First-principles data

## CsRbHOCl [Cm], (010) surface, 8.6 Å film
HSEsol results
calculated band gap Eg: 4.09 eV

## monoclinic MgMnF4 [C2/c]
hybrid DFT (HSE06) results
calculated band gap Eg: 5.26 eV